DFT results

1. Cd3SeTe2 in I-4m2, at the lattice parameters of Hg3SeTe2: DFT (PBEsol) lowest optical phonon at the zone centre (negative if imaginary) 33.38 cm⁻¹
2. SrInAs in P-6m2: HSE06 hybrid DFT calculated band gap 0.00 eV